{"formula": "MnCoAs", "sg": "#62", "xc": "r2SCAN", "K0 [GPa]": 91}
{"formula": "IrF3", "sg": "#227", "xc": "r2SCAN", "⟨V_Bader⟩(Ir) [Å^3]": 14.2, "⟨V_Bader⟩(F) [Å^3]": 13.3}